{"formula": "the second intermediate in the aqueous cleavage of the Ge-O bond of Ge(OH)2F-OGe(OH)3 (a cluster model of GeO2) by F⁻", "case": "3 further explicit waters, etchant at 1 mol/L, associative path; at this point: adduct", "xc": "B3LYP-D4/C-PCM", "Ge-O distance (bond to the leaving group) [Å]": 1.856}
{"formula": "AlMe2Cl adsorbed on amorphous Si3N4 with 4.3 F and 4.3 NH per nm²", "case": "molecular adsorption, coverage 0.86 nm⁻²", "xc": "RPA+rSE@PBEsol//r²SCAN+rVV10", "remark": "not checked against measurements; one small patch, and a learned potential made the glass; counts from the monomer, though the vapour can be largely dimers; the surface is metastable, as it has a lower form", "adsorption energy (negative if bound) [eV]": -1.25}
{"formula": "gaseous GaBr3(thf)⁻", "case": "doublet, in loosely held pieces, anion of: tribromo(tetrahydrofuran)gallium", "xc": "ωB97X-D3(BJ)", "shortest Ga-Br distance [Å]": 2.393, "Ga-O distance [Å]": 5.172}
{"formula": "*BHF → *BF + *H over Mo(110)", "xc": "rev-vdW-DF2", "remark": "this method missed its lab check", "activation barrier from the adsorbed reactant [eV]": 0.06}
{"formula": "clean NiSi(010) (Pnma setting, b the shortest axis)", "case": "surface Ni atom (bonded to H and 4 Si, and to Si of the adsorbate; 0.1 Å above the adsorbate-free surface's top heavy atom) beside reacted SiH3Cl (split into SiH3 (on Ni and Si) and Cl (on Si)), at a coverage of 0.89/nm²", "xc": "PBEsol ΔSCF on r²SCAN+rVV10 geometries", "remark": "its lab check passed, but had no case like this; the thin slab distorts; the surface is metastable, as it has a lower form; its calibration, in a metal, may not carry over; other products may be lower", "core-level Ni 2p3/2 binding energy (from the Fermi level, calibrated to one measured line) [eV]": 853.23}
{"formula": "interstitial H near the interface of Si3N4 on the polar faces of GaN", "case": "2.5 Å into the amorphous Si3N4 from interface 2, the N face, (000-1), of GaN against Si3N4, bonded to 1 N at charge +1, bonded to 1 Si at charge -1, Fermi level at the VBM of GaN, against H2 molecules", "xc": "HISS", "remark": "one site in one model; the H stays a proton, with its electrons on the stack's own atoms; not checked against measurements", "formation energy (charge 0) [eV]": 0.26}
{"formula": "InGaZnO4 in a low-density amorphous state at 5.24 g/cm³", "case": "O atom (bonded to 1 In, 2 Ga and 1 Zn; 3.80 Å from the defect) at an O vacancy (charge +2; the missing O was bonded to 1 Ga and 2 Zn; nearest metals Zn at 1.9 Å, Zn at 2.0 Å, Ga at 2.2 Å, Zn at 3.3 Å and Ga at 3.5 Å)", "xc": "r2SCAN meta-GGA", "remark": "such values missed their lab check; a learned potential made the glass", "quadrupole coupling C_Q of ¹⁷O [MHz]": 3.78, "field-gradient asymmetry η": 0.59}
{"formula": "orthorhombic Hf0.5Zr0.5O2(100) film on an amorphous SiO2 substrate", "case": "O atom (bonded to 2 Si at 1.62 Å with an angle of 160°; 4.9 Å from the defect's centre; 5.3 Å into the amorphous SiO2 from the interface) at an O vacancy (charge 0; 3.3 Å into the amorphous SiO2 from the interface) in a stack", "xc": "PBEsol ΔSCF on HSE06 geometries", "remark": "atoms' shifts narrowly missed their lab check; one small model of the interface; the alloy is an ordered stand-in", "core-level O 1s binding-energy shift (relative to the same atom without the defect) [eV]": -0.02, "initial-state part of the O 1s shift (relative to the same atom without the defect) [eV]": 0.02, "final-state (screening) part of the O 1s shift (relative to the same atom without the defect) [eV]": -0.04}
{"formula": "bare TaC(100)", "case": "recoil ejection of C from the surface, kick along the outward normal to the C atom, which has 5 C-Ta bonds to the surface and is outermost, 0.79 nm² cell at 0 K, one trajectory after a recoil of 9.255 eV", "xc": "r²SCAN molecular dynamics", "magnetic moment within the C's atomic spheres (at 51.16 fs) [μB]": 1.07, "magnetic moment within the C's atomic spheres (at 66.25 fs) [μB]": 1.07}
{"formula": "dissociation of adsorbed CH3NHCHCH2 into adsorbed CH3NHCCH2 and H on the Co/Si-terminated CoSi(100) surface", "xc": "harmonic transition-state theory on RPBE//rev-vdW-DF2", "log10 of the forward rate constant in s⁻¹ (200 °C)": 7.5, "log10 of the forward rate constant in s⁻¹ (300 °C)": 8.6, "log10 of the forward rate constant in s⁻¹ (400 °C)": 9.5, "log10 of the backward rate constant in s⁻¹ (300 °C, per site at unit coverages)": 10.3, "log10 of the reaction probability per collision from the gas (300 °C)": -4.4}
{"formula": "monoclinic gallium sesquioxide", "case": "Fe_Ga, 6-fold O-coordinated Ga site, mean distance 2.00 Å, total magnetic moment 4 μB for q = +1 and 5 μB for q = 0", "xc": "HSE06 hybrid DFT", "remark": "the spin is unsure; such energies were too low in their lab check", "vertical emission energy if radiative (electron capture at charge +1) [eV]": 2.38}
{"formula": "gas-phase ion-pair dissociation e⁻ + PtH2 → PtH⁺ + H⁻ + e⁻", "xc": "CCSD(T)//ωB97X-D3(BJ)", "remark": "not checked against measurements", "thermochemical threshold energy at 0 K [eV]": 11.79}
{"formula": "an isolated pair of neutral Na and Cu atoms", "case": "lowest electronic state found, positive if the Cu end is positive", "xc": "scalar-relativistic r²SCAN", "dipole moment (0.45 Å apart) [D]": 1.49, "dipole moment (0.5 Å apart) [D]": 1.84, "dipole moment (0.6 Å apart) [D]": 1.52, "dipole moment (0.7 Å apart) [D]": -1.08, "dipole moment (0.8 Å apart) [D]": -0.97, "dipole moment (0.9 Å apart) [D]": -0.09}
{"formula": "gas-phase reaction CH3C(CH3)C(CH3)CH3 → CH3C(CH3)CCH3 + CH3", "xc": "r²SCAN+rVV10//PBE0-D3(BJ)", "remark": "not checked against measurements", "reaction enthalpy at 298 K [kJ/mol]": 367.3}
{"formula": "zincblende Si0.5Ge0.5", "case": "Cd_Si, ordered alloy, ground-state structure in each charge state", "xc": "r2SCAN meta-GGA", "remark": "not checked against measurements", "isotropic principal value of the elastic dipole (positive if it expands the crystal) (charge -2, Fermi level at the valence band top) [eV]": 6.1}
{"formula": "aluminium nitride", "sg": "F-43m", "case": "sulfur replacing nitrogen at the intrinsic stacking fault on the (111) plane, charge state +1", "xc": "r²SCAN (VASP)", "Bader charge of S (on the site nearest the fault plane) [e]": -1.7, "shortest S-Al distance (on the site nearest the fault plane) [Å]": 2.202, "displacement of S off its site (on the site nearest the fault plane) [Å]": 0.02, "Bader charge of S (far from the fault) [e]": -1.7, "shortest S-Al distance (far from the fault) [Å]": 2.202, "displacement of S off its site (far from the fault) [Å]": 0.02}